Computed values

r²SCAN gives δ-Al₃Pd₂ (uniaxial [1-100] strain of -1%) a D(E) averaged from about 0.2 eV below to about 0.2 eV above E_F of 0.212 states/eV per atom, a strain-induced change in total energy of 0.935 meV atom⁻¹ and a uniaxial stress (tension positive) of -1.884 GPa.